Q: What does OrbMol (a learned potential, on PBE0 structures) give for the insertion reaction BCl + ClH2Si–Cl → ClH2Si–BCl–Cl?
A: The binding energy of the complex is 2.14 kJ/mol, the insertion barrier is 2.72 kJ/mol and the reaction energy is -223.48 kJ/mol.

Task: estimate the CCSD(T) (Psi4, jul-cc-pV(D+d)Z) result for the insertion reaction AlCl + H3SiH2Si–Cl → H3SiH2Si–AlCl–Cl.
Answer: binding energy of the complex 12.86 kJ/mol, insertion barrier 72.81 kJ/mol and reaction energy -130.64 kJ/mol

Task: estimate the MP2 (Psi4, basis: jun-cc-pV(Q+d)Z) result for the insertion reaction SiH(NH2) + H3CH2Si–Cl → H3CH2Si–SiH(NH2)–Cl.
Answer: binding energy of the complex 12.01 kJ/mol, insertion barrier 28.32 kJ/mol and reaction energy -165.38 kJ/mol

Q: What does CCSD(T) at the basis limit give for SiH(OH) insertion into H3Si-PH2?
A: The binding energy of the complex is 31.34 kJ/mol, the insertion barrier is 22.70 kJ/mol and the reaction energy is -175.95 kJ/mol.

Task: estimate the r2SCAN (PySCF) result for the insertion reaction SiF2 + H3Si–F → H3Si–SiF2–F.
Answer: binding energy of the complex 14.32 kJ/mol, insertion barrier 34.19 kJ/mol and reaction energy -176.49 kJ/mol

Task: estimate the OrbMol (a learned potential, on PBE0 structures) result for SiF2 insertion into H3Si-OSiH3.
Answer: binding energy of the complex 23.46 kJ/mol, insertion barrier 41.44 kJ/mol and reaction energy -147.01 kJ/mol

Q: What does OrbMol (a learned potential, on PBE0 structures) give for the insertion of GeH2 into H3Ge-OCH3?
A: The binding energy of the complex is 75.13 kJ/mol, the insertion barrier is -28.56 kJ/mol and the reaction energy is -174.94 kJ/mol.

Task: estimate the HSE06 (PySCF) result for AlF insertion into H3Sn-OH.
Answer: binding energy of the complex 71.06 kJ/mol, insertion barrier -54.58 kJ/mol and reaction energy -219.63 kJ/mol

Q: What does HSE06 (Psi4) give for SiF(OH) insertion into Cl3Si-PH2?
A: The binding energy of the complex is 3.54 kJ/mol, the insertion barrier is 58.86 kJ/mol and the reaction energy is -124.09 kJ/mol.

Q: What does CCSD(T) at the basis limit give for CF(OCH3) insertion into H3Si-PH2?
A: The binding energy of the complex is 8.92 kJ/mol, the insertion barrier is 60.98 kJ/mol and the reaction energy is -135.35 kJ/mol.

Task: estimate the OrbMol (a learned potential, on PBE0 structures) result for the insertion reaction AlF + H3Si–F → H3Si–AlF–F.
Answer: binding energy of the complex 15.46 kJ/mol and reaction energy -100.40 kJ/mol

Task: estimate the OrbMol (a learned potential, on PBE0 structures) result for the insertion reaction SiF2 + FH2Si–I → FH2Si–SiF2–I.
Answer: binding energy of the complex 14.87 kJ/mol, insertion barrier 37.29 kJ/mol and reaction energy -98.71 kJ/mol

Q: What does OrbMol (a learned potential, on PBE0 structures) give for SiHF insertion into H3Si-SbH2?
A: The binding energy of the complex is 27.79 kJ/mol, the insertion barrier is 18.43 kJ/mol and the reaction energy is -173.42 kJ/mol.

Task: estimate the CCSD(T) (PySCF, jul-cc-pV(D+d)Z) result for Al(SiH3) insertion into ClH2Si-OCH3.
Answer: binding energy of the complex 30.89 kJ/mol, insertion barrier -10.57 kJ/mol and reaction energy -144.55 kJ/mol

Q: What does CCSD(T) at the basis limit give for AlCl insertion into H3Si-NHSiH3?
A: The binding energy of the complex is 21.30 kJ/mol, the insertion barrier is 68.41 kJ/mol and the reaction energy is -118.98 kJ/mol.

Q: What does OrbMol (a learned potential, on PBE0 structures) give for the insertion of AlF into H3Si-Cl?
A: The binding energy of the complex is 13.61 kJ/mol and the reaction energy is -113.01 kJ/mol.

Task: estimate the OrbMol (a learned potential, on PBE0 structures) result for the insertion reaction GaH + H3Ge–Cl → H3Ge–GaH–Cl.
Answer: binding energy of the complex 7.69 kJ/mol, insertion barrier 36.51 kJ/mol and reaction energy -141.95 kJ/mol

Task: estimate the ωB97M-V (PySCF) result for SiHF insertion into H3Sn-PH2.
Answer: binding energy of the complex 52.77 kJ/mol, insertion barrier -7.38 kJ/mol and reaction energy -184.53 kJ/mol

Task: estimate the OrbMol (a learned potential, on PBE0 structures) result for SnHF insertion into H3Si-PH2.
Answer: binding energy of the complex 53.66 kJ/mol, insertion barrier 116.43 kJ/mol and reaction energy -55.73 kJ/mol

Q: What does HSE06 (Psi4) give for the insertion of SiF2 into Cl3Si-PH2?
A: The binding energy of the complex is 9.96 kJ/mol, the insertion barrier is 66.06 kJ/mol and the reaction energy is -125.26 kJ/mol.

Q: What does CCSD(T) at the basis limit give for CFI insertion into H3Si-OH?
A: The binding energy of the complex is 8.00 kJ/mol, the insertion barrier is 16.68 kJ/mol and the reaction energy is -160.10 kJ/mol.

Task: estimate the CCSD(T) (PySCF, jul-cc-pV(D+d)Z) result for P(NH2) insertion into H3Si-OH.
Answer: binding energy of the complex -3.07 kJ/mol, insertion barrier 2.61 kJ/mol and reaction energy -126.68 kJ/mol

Q: What does OrbMol (a learned potential, on PBE0 structures) give for the insertion reaction SiHF + H3Si–Cl → H3Si–SiHF–Cl?
A: The binding energy of the complex is 24.09 kJ/mol, the insertion barrier is 10.97 kJ/mol and the reaction energy is -186.56 kJ/mol.

Task: estimate the OrbMol (a learned potential, on PBE0 structures) result for BF insertion into H3Ge-NH2.
Answer: binding energy of the complex -11.13 kJ/mol and reaction energy -310.20 kJ/mol

Task: estimate the OrbMol (a learned potential, on PBE0 structures) result for Al(SiH3) insertion into H3Si-PH2.
Answer: binding energy of the complex 19.96 kJ/mol, insertion barrier 102.21 kJ/mol and reaction energy -134.40 kJ/mol

Task: estimate the OrbMol (a learned potential, on PBE0 structures) result for the insertion of CFI into H3Si-NH2.
Answer: binding energy of the complex 36.02 kJ/mol

Q: What does HSE06 (PySCF) give for CF2 insertion into H3Si-NH2?
A: The binding energy of the complex is -14.04 kJ/mol, the insertion barrier is 5.93 kJ/mol and the reaction energy is -179.25 kJ/mol.

Q: What does OrbMol (a learned potential, on PBE0 structures) give for Al(NH2) insertion into H3Ge-NHSiH3?
A: The binding energy of the complex is 20.10 kJ/mol, the insertion barrier is 35.69 kJ/mol and the reaction energy is -198.92 kJ/mol.

Task: estimate the CCSD(T) (Psi4, jul-cc-pV(D+d)Z) result for the insertion of SiH2 into H3Si-NH2.
Answer: binding energy of the complex 86.05 kJ/mol, insertion barrier -23.44 kJ/mol and reaction energy -200.63 kJ/mol

Q: What does r2SCAN (PySCF) give for AlH insertion into ClH2Si-AsH2?
A: The binding energy of the complex is 27.52 kJ/mol, the insertion barrier is 3.84 kJ/mol and the reaction energy is -161.06 kJ/mol.

Q: What does CCSD(T) at the basis limit give for AlF insertion into H3Sn-AsH2?
A: The binding energy of the complex is 9.66 kJ/mol, the insertion barrier is 73.46 kJ/mol and the reaction energy is -96.07 kJ/mol.

Q: What does OrbMol (a learned potential, on PBE0 structures) give for SiH(SiH3) insertion into H3Si-NH2?
A: The binding energy of the complex is 102.15 kJ/mol, the insertion barrier is -53.21 kJ/mol and the reaction energy is -209.69 kJ/mol.